Computed values

compound  case  theory  remark  result
wurtzite GaN with 6.25% Mg and 2.08% W on the cation sublattice  fully relaxed, one Ga44Mg3WN48 SQS, uniform switching through the layered hexagonal (P6_3/mmc) structure  r2SCAN+rVV10  -  V‡ per cation site 22.31 Å³; transition-state c/a ratio 1.406; calculated energy band gap (at the transition state) 1.65 eV
polar orthorhombic HfO2 (space group 29) with cation-site Sr at 6.25% and compensating O vacancies on 3.12% of the O sublattice  (111) thin film, in-plane biaxial strain 0%, one Hf30Sr2O62 quasirandom supercell, homogeneous ferroelectric switching along the Pbcm path in which O²⁻ penetrates the cation planes  r2SCAN+rVV10  -  V‡ per cation site 33.28 Å³; calculated energy band gap (at the transition state) 3.95 eV
tetragonal P42/nmc ZrO2 with Al substituting 12.5% of the cation sites and charge-compensating vacancies on 3.12% of the O sites  in-plane lattice fixed to the polar phase's (111) plane at 0% biaxial strain, most stable orientation of this phase, one Zr28Al4O62 special quasirandom structure  r2SCAN+rVV10  the tetragonal cell is distorted, and is tetragonal only on average  volume per cation 33.31 Å³; σin-plane, mean (+ tensile, − compressive) 2.0 GPa
polar orthorhombic (Pca21) ZrO2 with Y on 9.38% of the cation sites and V on 9.38% of the cation sites  stress-free, one quasi-random Zr26Y3V3O64 cell, uniform polarization reversal with the polar and spacer layers swapping roles  r2SCAN+rVV10  the polar phase is strongly distorted  V‡ per cation site 34.37 Å³; calculated energy band gap (at the transition state) 2.46 eV
rock salt Al0.75Sc0.25N with Mg on 4.17% of the cation sites and Zr on 4.17% of the cation sites  stress-free, one quasi-random Al32Sc12Zr2Mg2N48 cell  r2SCAN+rVV10  -  volume per cation 18.67 Å³
w-Al0.67Sc0.33N:(Si,C) with Si substituting 2.08% of cations and C substituting 2.08% of anions  zero stress, one Al31Sc16SiCN47 SQS supercell, best unconstrained minimum-energy path found for switching 48 f.u.  r2SCAN+rVV10  -  V‡ per cation site 23.26 Å³; transition-state c/a ratio 1.521; calculated energy band gap (at the transition state) 3.02 eV
polar orthorhombic Hf0.5Zr0.5O2 (space group 29) with cation-site Ba at 3.12% and compensating O vacancies on 1.56% of the O sublattice  in-plane lattice fixed to the polar phase's (111) plane at +1% biaxial strain, most stable orientation of this phase, one Zr16Hf15BaO63 special quasirandom structure  r2SCAN+rVV10  -  volume per cation 34.21 Å³; σin-plane, mean (+ tensile, − compressive) 3.3 GPa
layered hexagonal GaN co-doped with 16.7 cat% Sr and 16.7 cat% Ge, held flat  unstressed, disorder represented by a single Ga32Sr8Ge8N48 quasirandom cell  r2SCAN+rVV10  -  volume per cation 25.26 Å³; c/a ratio 1.413
wurtzite ZnS doped with 4.17% Cd on the cation sites  fully relaxed, one Zn46Cd2S48 SQS, uniform switching through the layered hexagonal (P6_3/mmc) structure  r2SCAN+rVV10  -  V‡ per cation site 39.37 Å³; transition-state c/a ratio 1.469; calculated energy band gap (at the transition state) 1.85 eV
wurtzite AlN with 8.33% Mg and 8.33% Hf on the cation sublattice  (0001) film, biaxial strain ε = -1%, one Al40Mg4Hf4N48 quasirandom cell, lowest-lying unconstrained +P to −P path found, 48 f.u.  r2SCAN+rVV10  -  V‡ per cation site 21.83 Å³; transition-state c/a ratio 1.630; calculated energy band gap (at the transition state) 2.79 eV
polar orthorhombic Hf0.5Zr0.5O2 (S.G. 29, Pca21), 3.12% O site vacancies, uncompensated  (111) film, biaxial strain ε = 0%, one Hf16Zr16O62 quasirandom cell, lowest-lying unconstrained +P to −P path found, 32 f.u.  r2SCAN+rVV10  -  V‡ per cation site 33.21 Å³; calculated energy band gap (at the transition state) 1.92 eV
polar orthorhombic (Pca21) HfO2 with Ti on 6.25% of the cation sites  clamped to the polar phase's (111) plane at -2% biaxial strain, in its own lowest orientation, one quasi-random Hf30Ti2O64 cell  r2SCAN+rVV10  -  volume per cation 32.03 Å³; σin-plane, mean (+ tensile, − compressive) -8.9 GPa
layered hexagonal AlN co-doped with 8.33 cat% Ca and 8.33 cat% Zr, held flat  epitaxially strained to the (0001) plane of the wurtzite phase at 0% biaxial strain, single Al40Ca4Zr4N48 SQS  r2SCAN+rVV10  -  volume per cation 20.30 Å³; c/a ratio 1.422; σin-plane, mean (+ tensile, − compressive) -26.8 GPa
polar orthorhombic (Pca21) Hf0.5Zr0.5O2 with Ti on 12.5% of the cation sites  +2% biaxially strained (111) film, disorder represented by a single Hf14Zr14Ti4O64 SQS, concerted polarization flip, polar and spacer layers exchanging roles  r2SCAN+rVV10  -  V‡ per cation site 34.95 Å³; calculated energy band gap (at the transition state) 3.72 eV
wurtzite AlN with 12.5% Be and 12.5% Sn on the cation sublattice  zero stress, one Al36Be6Sn6N48 SQS supercell, best unconstrained minimum-energy path found for switching 48 f.u.  r2SCAN+rVV10  -  V‡ per cation site 21.56 Å³; transition-state c/a ratio 1.616; calculated energy band gap (at the transition state) 2.43 eV
wurtzite GaN doped with 33.3% Lu on the cation sites  (0001) film with εxx = εyy = 0% in the film plane, one Ga32Lu16N48 SQS supercell, all dipoles reversed together via the layered hexagonal structure  r2SCAN+rVV10  -  V‡ per cation site 24.47 Å³; transition-state c/a ratio 1.493; calculated energy band gap (at the transition state) 1.91 eV
polar orthorhombic Hf0.5Zr0.5O2 (space group 29) with cation-site Er at 6.25% and compensating O vacancies on 1.56% of the O sublattice  film orientation (111), biaxial strain 0%, one Hf15Zr15Er2O63 SQS, switching path: uniform, via tetragonal  r2SCAN+rVV10  4f levels left out  V‡ per cation site 33.74 Å³; calculated energy band gap (at the transition state) 4.21 eV
C-doped tetragonal (P42/nmc) HfO2 with C on 1.56% of anion sites and charge-compensating O vacancies on 1.56% of O sites  σ = 0, Hf32CO62 supercell  r2SCAN+rVV10  the tetragonal cell is distorted, and is tetragonal only on average  volume per cation 33.22 Å³
Ba/Ta co-substituted Pca2₁ Hf0.5Zr0.5O2 (Ba on 3.12% of cation sites, Ta on 6.25% of cation sites)  zero stress, one Zr15Hf14Ta2BaO64 SQS supercell, best unconstrained minimum-energy path found for switching 32 f.u.  r2SCAN+rVV10  the saddle is unconfirmed  V‡ per cation site 33.86 Å³; calculated energy band gap (at the transition state) 4.16 eV
polar orthorhombic Hf0.5Zr0.5O2 (space group 29) with cation-site Sc at 12.5% and compensating O vacancies on 3.12% of the O sublattice  (001) thin film, in-plane biaxial strain +2%, one Hf14Zr14Sc4O62 quasirandom supercell, homogeneous ferroelectric switching along the Pbcm path in which O²⁻ penetrates the cation planes  r2SCAN+rVV10  -  V‡ per cation site 33.63 Å³; calculated energy band gap (at the transition state) 3.65 eV
layered hexagonal GaN co-doped with 8.33 cat% Mg and 8.33 cat% Ti, held flat  epitaxially strained to the (0001) plane of the wurtzite phase at +2% biaxial strain, single Ga40Mg4Ti4N48 SQS  r2SCAN+rVV10  -  volume per cation 21.96 Å³; c/a ratio 1.453; σin-plane, mean (+ tensile, − compressive) -9.4 GPa
polar orthorhombic (Pca21) Hf0.5Zr0.5O2 with N on 3.12% of the anion sites and compensating vacancies on 1.56% of the O sites  (111) film at -2% biaxial strain, one quasi-random Hf16Zr16O61N2 cell, uniform polarization reversal through the tetragonal structure  r2SCAN+rVV10  the tetragonal structure is distorted  V‡ per cation site 33.23 Å³; calculated energy band gap (at the transition state) 3.82 eV
orthorhombic antipolar ZrO2 (space group No. 61, Pbca) containing neodymium on 6.25% of its cation sites and charge-balancing oxygen vacancies on 1.56% of its O sites  in-plane lattice fixed to the polar phase's (111) plane at +2% biaxial strain, most stable orientation of this phase, one Zr30Nd2O63 special quasirandom structure  r2SCAN+rVV10  -  volume per cation 34.97 Å³; σin-plane, mean (+ tensile, − compressive) 6.4 GPa
sphalerite-structure Al0.67Sc0.33N:(Zn,Hf) with 4.17 at.% Zn and 4.17 at.% Hf relative to all cations  unstressed, disorder represented by a single Al28Sc16Hf2Zn2N48 quasirandom cell  r2SCAN+rVV10  -  volume per cation 23.74 Å³
wurtzite AlN with 4.17% Ga and 4.17% Y on the cation sublattice  fully relaxed, one Al44Ga2Y2N48 SQS, uniform switching through the layered hexagonal (P6_3/mmc) structure  r2SCAN+rVV10  -  V‡ per cation site 20.20 Å³; transition-state c/a ratio 1.289; calculated energy band gap (at the transition state) 3.49 eV
wurtzite AlN with 6.25% Mg and 2.08% W on the cation sublattice  zero stress, one Al44Mg3WN48 SQS supercell, best unconstrained minimum-energy path found for switching 48 f.u.  r2SCAN+rVV10  -  V‡ per cation site 21.54 Å³; transition-state c/a ratio 1.606; calculated energy band gap (at the transition state) 2.10 eV
polar orthorhombic HfO2 (space group 29) with cation-site Ba at 6.25% and compensating O vacancies on 3.12% of the O sublattice  (001) film, -2% epitaxial strain, one Hf30Ba2O62 SQS supercell  r2SCAN+rVV10  -  volume per cation 32.85 Å³; d_polar, anion average, referenced to fluorite sites 0.313 Å; σin-plane, mean (+ tensile, − compressive) -8.9 GPa
polar orthorhombic Hf0.5Zr0.5O2 (space group 29) with cation-site Mg at 6.25% and compensating O vacancies on 3.12% of the O sublattice  +2% biaxially strained (001) film, disorder represented by a single Hf15Zr15Mg2O62 SQS, concerted polarization flip, polar and spacer layers exchanging roles  r2SCAN+rVV10  -  V‡ per cation site 34.50 Å³; calculated energy band gap (at the transition state) 4.09 eV
polar orthorhombic (Pca21) Hf0.5Zr0.5O2 with N on 1.56% of the anion sites and F on 1.56% of the anion sites  all stresses relaxed to zero, one SQS model Hf16Zr16O62NF, homogeneous (not domain-wall) switching with polar and spacer layers swapped  r2SCAN+rVV10  another path to the same state is lower  V‡ per cation site 35.71 Å³; calculated energy band gap (at the transition state) 4.51 eV
rock salt GaN with Li on 8.33% of the cation sites and Ti on 16.7% of the cation sites  stress-free, one quasi-random Ga36Ti8Li4N48 cell  r2SCAN+rVV10  -  volume per cation 18.82 Å³
polar orthorhombic ZrO2 (S.G. 29, Pca21), 1.56% O site vacancies, uncompensated  (111) film at +2% biaxial strain, Zr32O63 cell, lowest unconstrained path found for polarization reversal in 32 formula units  r2SCAN+rVV10  the saddle is unconfirmed  V‡ per cation site 34.24 Å³; calculated energy band gap (at the transition state) 1.74 eV
rock salt ZnO with Na on 8.33% of the cation sites and Ga on 8.33% of the cation sites  stress-free, one quasi-random Zn40Na4Ga4O48 cell  r2SCAN+rVV10  -  volume per cation 19.39 Å³